Relaxed structures from a DFT study of these cases:
- interstitial F in RuAl (Pm-3m)
- off-center F on Ru's site in RuAl (Pm-3m)
- F on Al's site in RuAl (Pm-3m)
- F at a vacancy of Ru near Ru on Al's site in RuAl (Pm-3m)

They can include metastable forms and reference structures, such as a clean host or a free molecule. Learned potentials proposed many of the starting structures, and made any amorphous part.

A periodic cell (Al107FRu108, net moment 1.6 μB), relaxed in r2SCAN:
216
Lattice="8.9509 8.9509 8.9509 -8.9509 8.9509 -8.9509 -8.9509 -8.9509 8.9509" pbc="T T T"
Al -7.507 7.444 -7.418
Ru -8.969 5.966 -5.952
Ru -5.971 8.955 -5.942
Al -10.44 4.48 -4.479
Al -7.454 4.483 -4.48
Al -4.484 4.478 -4.475
Al -7.474 7.442 -4.459
Al -4.459 10.457 -4.459
Al -4.447 7.43 -4.447
Ru -14.921 2.977 -2.966
Ru -11.915 3.005 -3.004
Ru -8.947 2.989 -2.986
Ru -5.97 2.981 -2.981
Ru -8.953 5.962 -2.974
Ru -5.967 5.963 -2.978
Ru -2.977 5.961 -2.977
Ru -8.953 8.946 -2.986
Ru -5.965 8.949 -2.99
Ru -2.979 8.951 -2.978
Ru -5.962 11.937 -2.986
Ru -2.979 11.937 -2.974
Al -16.405 1.487 -1.484
Al -13.382 1.547 -1.548
Al -10.438 1.513 -1.502
Al -7.468 1.486 -1.486
Al -4.475 1.489 -1.489
Al -10.445 4.476 -1.482
Al -7.456 4.475 -1.488
Al -4.476 4.473 -1.489
Al -1.5 4.484 -1.499
Al -7.454 7.461 -1.492
Al -4.477 7.461 -1.491
Al -1.489 7.46 -1.489
Al -7.457 10.44 -1.494
Al -4.478 10.437 -1.492
Al -1.492 10.44 -1.488
Al -1.493 13.429 -1.482
Ru -8.981 0.004 0.001
Ru -5.973 0.002 0.001
Ru -14.911 2.976 0.002
Ru -11.96 2.98 -0.001
Ru -8.95 2.991 0.001
Ru -5.968 2.979 0.001
Ru -2.976 2.983 -0.005
Ru -8.948 5.97 0.003
Ru -5.965 5.966 0.004
Ru -2.985 5.969 0.003
Ru -2.982 8.949 0.004
Ru -8.948 8.95 0.001
Ru -5.967 8.95 0.005
Ru -5.966 11.932 0.001
Ru -2.986 11.932 0.003
Ru -0.008 11.934 0.001
Ru -16.318 1.399 1.419
Al -13.377 -1.541 1.547
Al -10.436 -1.508 1.514
Al -7.469 -1.485 1.485
Al -4.476 -1.489 1.488
Al -1.506 -1.503 1.502
Al -13.411 1.54 1.533
Al -10.442 1.511 1.504
Al -7.468 1.487 1.487
Al -4.47 1.49 1.491
Al -1.499 1.486 1.487
Al -10.448 4.474 1.487
Al -7.457 4.476 1.494
Al -4.472 4.469 1.492
Al -1.485 4.469 1.489
Al -7.453 7.461 1.498
Al -4.479 7.462 1.498
Al -1.486 7.456 1.492
Al -7.455 10.438 1.496
Al -4.478 10.437 1.498
Al -1.493 10.441 1.494
Al -1.49 13.432 1.487
Al 1.472 13.426 1.504
Ru 0.056 2.927 2.927
Ru -14.918 -2.951 2.964
Ru -8.945 -2.986 2.991
Ru -5.972 -2.98 2.98
Ru -11.968 0 2.964
Ru -8.955 0.002 2.988
Ru -5.97 0.001 2.98
Ru -2.98 -0.004 2.986
Ru -0.013 -0.006 2.998
Ru -11.934 3.002 2.999
Ru -8.952 2.986 2.985
Ru -5.966 2.979 2.979
Ru -2.969 2.981 2.981
Ru 2.99 2.997 2.998
Ru -8.956 5.966 2.98
Ru -5.966 5.963 2.983
Ru -2.977 5.96 2.978
Ru 0.002 5.952 2.981
Ru -2.98 8.949 2.983
Ru 0.004 8.95 2.979
Ru -5.967 8.951 2.996
Ru -2.982 11.939 2.98
Ru -0.003 11.935 2.985
Ru 2.982 11.939 2.988
Al -10.433 -4.485 4.484
Al -7.454 -4.481 4.482
Al -4.487 -4.475 4.476
Al -10.445 -1.484 4.476
Al -7.458 -1.486 4.476
Al -4.479 -1.488 4.475
Al -1.509 -1.502 4.492
Al -10.451 1.487 4.471
Al -7.46 1.493 4.474
Al -4.474 1.492 4.469
Al -1.49 1.493 4.474
Al 1.491 1.493 4.49
Al -10.448 4.472 4.472
Al -7.455 4.474 4.472
Al -4.477 4.471 4.47
Al -1.477 4.46 4.462
Al 1.491 4.474 4.474
Al 4.485 4.492 4.492
Al -7.475 7.448 4.472
Al -4.46 7.444 4.468
Al -1.487 7.461 4.47
Al 1.491 7.458 4.469
Al 4.472 7.463 4.475
Al -1.491 10.439 4.472
Al 1.491 10.443 4.474
Al 4.47 10.442 4.476
Al -4.464 10.459 4.472
Ru -8.972 5.948 5.947
Ru -2.959 5.942 5.942
Ru -5.969 8.952 5.941
Ru -8.953 -5.965 5.978
Ru -8.95 -2.979 5.965
Ru -5.969 -2.977 5.965
Ru -2.983 -2.979 5.966
Ru -8.948 0.003 5.97
Ru -5.967 0.005 5.968
Ru -2.989 0.005 5.973
Ru -8.956 2.98 5.965
Ru -5.968 2.985 5.961
Ru -2.979 2.977 5.961
Ru 0.004 2.98 5.953
Ru -5.969 5.98 5.982
Ru 0.007 5.963 5.961
Ru 2.979 5.973 5.973
Ru 5.963 5.967 5.966
Ru -8.944 8.954 5.985
Ru -2.996 8.953 5.982
Ru -0.001 8.952 5.961
Ru 2.978 8.951 5.968
Ru 5.961 8.953 5.965
Ru 5.962 11.933 5.965
Al -4.455 -4.454 7.435
Al -7.48 4.47 7.449
Al -4.457 4.466 7.438
Al -7.514 7.414 7.403
Al -4.422 7.405 7.385
Al -1.483 7.441 7.438
Al -7.463 -4.467 7.45
Al -7.456 -1.493 7.462
Al -4.478 -1.49 7.463
Al -1.493 -1.489 7.462
Al -7.453 1.501 7.464
Al -4.484 1.501 7.467
Al -1.487 1.493 7.458
Al -1.48 4.463 7.453
Al 1.491 4.471 7.458
Al 4.473 4.477 7.462
Al 1.482 7.468 7.467
Al 4.473 7.462 7.463
Al 7.451 10.446 7.45
Ru -8.949 -5.97 8.943
Ru -8.95 -2.991 8.946
Ru -5.963 -2.993 8.948
Ru 0.004 2.979 8.95
Ru -5.967 5.897 8.949
Ru -8.947 5.993 8.95
Ru -2.978 5.962 8.95
F -5.276 8.259 8.913
Ru 5.976 8.947 8.948
Ru -2.914 8.951 8.949
Ru -2.981 -2.977 8.952
Ru -8.947 0.001 8.952
Ru -5.969 0.006 8.952
Ru -2.984 0.006 8.951
Ru -5.971 3.013 8.952
Ru -2.979 2.985 8.951
Ru -0.001 5.963 8.951
Ru 2.978 5.968 8.951
Ru 5.961 5.965 8.952
Ru -8.943 8.944 8.953
Al -7.453 -4.468 10.438
Al -7.457 -1.497 10.442
Al -4.478 -1.491 10.439
Al -1.491 -1.487 10.441
Al -7.454 1.501 10.438
Al -4.482 1.501 10.436
Al -1.49 1.493 10.443
Al -1.481 4.465 10.447
Al 1.49 4.474 10.443
Al 4.47 4.475 10.441
Al -4.464 -4.461 10.453
Al -4.459 4.469 10.465
Ru -5.963 -2.987 11.937
Ru -2.98 -2.973 11.936
Ru -5.968 0.002 11.931
Ru -2.987 0.004 11.931
Ru -0.001 0.001 11.934
Ru -2.981 2.977 11.942
Ru 0.002 2.981 11.939
Ru 2.983 2.984 11.934
Ru 5.957 5.963 11.936
Ru -2.962 5.945 11.954
Al -1.492 -1.481 13.427
Al -1.487 1.487 13.433
Al 1.482 1.502 13.427
Al -1.513 -1.512 16.386
